| formula | symmetry | case | theory | remark | result |
|---|---|---|---|---|---|
| α-Si₃N₄ | P31c | Naᵢ defect | DD-RSH-CAM | this charge state isn't settled | distance from the Na atom to its nearest neighbour, N (charge -1) 2.36 Å |
| wurtzite AlN | P63mc | interstitial Na | DD-RSH-CAM | - | distance from the Na atom to its nearest neighbour, N (charge +1) 2.09 Å |
| Ta3N5 | Cmcm | Na on Ta's site, on the 4c site with 6 N neighbours at a mean 2.08 Å | r2SCAN meta-GGA | - | distance from the Na atom to its nearest neighbour, N (charge 0) 2.19 Å; displacement of the Na atom from the lattice site (charge 0) 0.11 Å |
| Si2CN4 | Aea2 | Na on C's site | DD-RSH-CAM | this charge state isn't settled | distance from the Na atom to its nearest neighbour, N (charge -1) 2.26 Å; displacement of the Na atom from the lattice site (charge -1) 2.14 Å; distance from the Na atom to its nearest neighbour, N (charge -3) 2.28 Å; displacement of the Na atom from the lattice site (charge -3) 2.19 Å |
| monoclinic ordered Sc0.125Al0.875N | Cm, monoclinic | sodium substitutional on scandium, alloy with ordered site occupancies | HSE06 hybrid DFT | this charge state isn't settled | distance from the Na atom to its nearest neighbour, N (charge +4) 2.30 Å; displacement of the Na atom from the lattice site (charge +4) 1.31 Å; distance from the Na atom to its nearest neighbour, N (charge -1) 2.14 Å; displacement of the Na atom from the lattice site (charge -1) 0.07 Å |
| InAl₇N₈ | Cm | Na_In defect, an ordered alloy | HSE06 hybrid DFT | this charge state isn't settled | distance from the Na atom to its nearest neighbour, N (charge +4) 2.31 Å; displacement of the Na atom from the lattice site (charge +4) 1.37 Å; distance from the Na atom to its nearest neighbour, N (charge -1) 2.14 Å; displacement of the Na atom from the lattice site (charge -1) 0.06 Å; distance from the Na atom to its nearest neighbour, N (charge -2) 2.14 Å; displacement of the Na atom from the lattice site (charge -2) 0.01 Å |
| h-BN | P63/mmc | Na on B's site | HSE06 hybrid DFT | - | distance from the Na atom to its nearest neighbour, N (charge -2) 2.13 Å; displacement of the Na atom from the lattice site (charge -2) 0.97 Å |
| GaN | - | Na_Ga defect | r2SCAN meta-GGA | - | distance from the Na atom to its nearest neighbour, N (charge -1) 2.17 Å; displacement of the Na atom from the lattice site (charge -1) 0.05 Å; distance from the Na atom to its nearest neighbour, N (charge -2) 2.16 Å; displacement of the Na atom from the lattice site (charge -2) 0.01 Å |